HSE06 hybrid DFT gives triclinic Li4NbO5 in P-1 (remark: the magnetic order is undecided) a largest atomic moment of 0.66 μB and a lead of parallel spins over the best other order of 0.0 meV per magnetic atom.